First-principles data

Compound & Space group & Case & Functional & Remark & Result \\
\hline
CdCuGaO3 & P3m1 & at the lattice parameters of CuCdInO3 & DFT (r2SCAN) & - & mean distance to the nearest neighbour 2.150 Å; mean distance from the Ga site to its 6 nearest neighbours 2.157 Å \\
La2O7TiZr & Cmc21 & +2% axial strain along [100] at fixed cross-section & DFT (PBEsol) & - & mean distance to the nearest neighbour 2.048 Å; shortest distance from Ti to its first shell of neighbours 1.784 Å; longest distance from Ti to its first shell of neighbours 2.180 Å \\
Nb2W5 & C2/m & +2% axial strain along [100] at fixed cross-section & DFT (PBEsol) & - & mean distance to the nearest neighbour 2.751 Å; shortest distance from Nb to its first shell of neighbours 2.753 Å; longest distance from Nb to its first shell of neighbours 2.822 Å \\
Hf2N3Ti2 & R3m & at the lattice parameters of Hf2Zr2N3 & DFT (PBEsol) & - & mean distance to the nearest neighbour 2.216 Å; mean distance from the Ti site to its 6 nearest neighbours 2.241 Å \\
Al2BiLaO6 & P4/mmm & at the lattice parameters of LaYAl2O6 & DFT (PBE) & - & mean distance to the nearest neighbour 2.035 Å; mean distance from the Bi site to its 12 nearest neighbours 2.662 Å \\
Cd2LiPt & Fm-3m & at the lattice parameters of LiPtGa2 & DFT (PBEsol) & - & mean distance to the nearest neighbour 2.643 Å; mean distance from the Cd site to its 8 nearest neighbours 2.643 Å \\
delafossite PdCoO2 & R-3m & -4.5% uniaxial strain along [1-100], other dimensions held & DFT (PBEsol) & - & mean distance to the nearest neighbour 1.879 Å; shortest distance from O to its first shell of neighbours 1.850 Å; longest distance from O to its first shell of neighbours 1.966 Å \\
CaF6Sn & R-3 & at the lattice parameters of CdSnF6 & DFT (PBE) & - & mean distance to the nearest neighbour 2.032 Å; mean distance from the Ca site to its 6 nearest neighbours 2.267 Å \\
FeB-type MnB & Pnma & +2% uniaxial strain along [100], other dimensions held & DFT (PBE) & - & mean distance to the nearest neighbour 1.990 Å; shortest distance from Mn to its first shell of neighbours 2.177 Å; longest distance from Mn to its first shell of neighbours 2.231 Å \\
GaInO6Sc2 & Cm & biaxially strained by +2.4% in the (001) plane, cell otherwise fixed & DFT (PBEsol) & - & mean distance to the nearest neighbour 2.010 Å; shortest distance from Ga to its first shell of neighbours 1.890 Å; longest distance from Ga to its first shell of neighbours 2.498 Å \\
Sn2PbSi5 & P-42m & on the lattice of Sn2GeSi5 & DFT (r2SCAN) & - & mean distance to the nearest neighbour 2.419 Å; mean distance from the Pb site to its 4 nearest neighbours 2.569 Å \\
AgAuBr2 & P3m1 & on the lattice of AgAuI2 & PBE+D3(BJ) & - & mean distance to the nearest neighbour 2.718 Å; mean distance from the Br site to its 4 nearest neighbours 2.812 Å \\
CaO2STi & P3m1 & at the lattice parameters of CaTiO2Se & DFT (PBE) & - & mean distance to the nearest neighbour 2.167 Å; mean distance from the S site to its 9 nearest neighbours 2.863 Å \\
S2Se4Ti2V & P3m1 & +1.5% axial strain along [1-100] at fixed cross-section & PBE+D3(BJ) & - & mean distance to the nearest neighbour 2.464 Å; shortest distance from Ti to its first shell of neighbours 2.399 Å; longest distance from Ti to its first shell of neighbours 2.558 Å \\
beta-NaS & P63/mmc & +3% biaxial strain in the (0001) plane, other dimensions held & DFT (r2SCAN) & - & mean distance to the nearest neighbour 2.545 Å; shortest distance from S to its first shell of neighbours 2.153 Å; longest distance from S to its first shell of neighbours 2.153 Å \\
CuRh & P-6m2 & biaxially strained by +2% in the (0001) plane, cell otherwise fixed & DFT (PBEsol) & - & mean distance to the nearest neighbour 2.632 Å; shortest distance from Rh to its first shell of neighbours 2.632 Å; longest distance from Rh to its first shell of neighbours 2.676 Å \\
LaNi2Si & R-3m & under +1.12% shear between [0001] and [11-20] & DFT (r2SCAN) & - & mean distance to the nearest neighbour 2.508 Å; shortest distance from Si to its first shell of neighbours 2.348 Å; longest distance from Si to its first shell of neighbours 2.352 Å \\
S2W & - & 2D sheet, in-plane ε_xx = ε_yy = +4.8% & DFT (PBEsol) & - & mean distance to the nearest neighbour 2.433 Å; height between the outermost atoms 3.034 Å; shortest distance from W to its first shell of neighbours 2.433 Å; longest distance from W to its first shell of neighbours 2.433 Å \\
FH2La & P4/mmm & at the lattice parameters of YH2F & DFT (PBEsol) & - & mean distance to the nearest neighbour 2.123 Å; mean distance from the La site to its 6 nearest neighbours 2.126 Å \\
C2SiW & Pm & +1.5% axial strain along [010] at fixed cross-section & DFT (PBE) & - & mean distance to the nearest neighbour 1.924 Å; shortest distance from Si to its first shell of neighbours 1.849 Å; longest distance from Si to its first shell of neighbours 1.996 Å \\
La2O8SbTa & Cm & biaxially strained by +2% in the (010) plane, cell otherwise fixed & DFT (PBEsol) & - & mean distance to the nearest neighbour 2.043 Å; shortest distance from O to its first shell of neighbours 1.908 Å; longest distance from O to its first shell of neighbours 2.107 Å \\
S3SiZn & - & 2D sheet, at the lattice parameters of CdSiS3 & rev-vdW-DF2 & - & mean distance to the nearest neighbour 2.313 Å; height between the outermost atoms 5.966 Å; mean distance from the Zn site to its 3 nearest neighbours 2.201 Å \\
BrC2IY2 & - & 2D sheet, uniaxial strain of +2% parallel to the shortest primitive vector, no Poisson relaxation & DFT (PBE) & - & mean distance to the nearest neighbour 2.222 Å; height between the outermost atoms 6.756 Å; shortest distance from Br to its first shell of neighbours 2.911 Å; longest distance from Br to its first shell of neighbours 3.091 Å \\
AlGaN2 & P3m1 & under +2.25% shear between [11-20] and [1-100] & DFT (LDA) & - & mean distance to the nearest neighbour 1.895 Å; shortest distance from Al to its first shell of neighbours 1.887 Å; longest distance from Al to its first shell of neighbours 1.898 Å \\
O5Ta2 & Pmmn & (001) plane strained biaxially by +2.25% & DFT (PBEsol) & doubtful & mean distance to the nearest neighbour 1.958 Å; shortest distance from Ta to its first shell of neighbours 1.926 Å; strain normal to the (001) plane -0.459 % \\
B2 AlNi & Pm-3m & at the lattice parameters of NiMn & DFT (PBEsol) & - & mean distance to the nearest neighbour 2.485 Å; mean distance from the Al site to its 8 nearest neighbours 2.485 Å \\
Si11Sn & Pmm2 & at the lattice parameters of GeSi11 & DFT (r2SCAN) & - & mean distance to the nearest neighbour 2.339 Å; mean distance from the Sn site to its 4 nearest neighbours 2.516 Å \\
CdCu2MgO4 & Pm & under +2.4% shear between [010] and [100] & DFT (PBEsol) & - & mean distance to the nearest neighbour 1.968 Å; shortest distance from Mg to its first shell of neighbours 1.973 Å; longest distance from Mg to its first shell of neighbours 1.995 Å \\
O5TaV & C2/m & biaxially strained by +2% in the (001) plane, cell otherwise fixed & DFT (PBE) & - & mean distance to the nearest neighbour 1.791 Å; shortest distance from Ta to its first shell of neighbours 1.828 Å; longest distance from Ta to its first shell of neighbours 2.198 Å \\
CoCu & P63/mmc & +1.6% axial strain along [1-100] at fixed cross-section & DFT (PBEsol) & - & mean distance to the nearest neighbour 2.455 Å; shortest distance from Co to its first shell of neighbours 2.455 Å; longest distance from Co to its first shell of neighbours 2.527 Å \\
3C-CSi & F-43m & biaxially strained by -3% in the (001) plane, cell otherwise fixed & DFT (PBE) & - & mean distance to the nearest neighbour 1.859 Å; shortest distance from C to its first shell of neighbours 1.859 Å; longest distance from C to its first shell of neighbours 1.859 Å \\
WMo & Ama2 & +3.6% biaxial strain in the (010) plane, other dimensions held & DFT (PBEsol) & - & mean distance to the nearest neighbour 2.628 Å; shortest distance from Mo to its first shell of neighbours 2.556 Å; longest distance from Mo to its first shell of neighbours 3.182 Å \\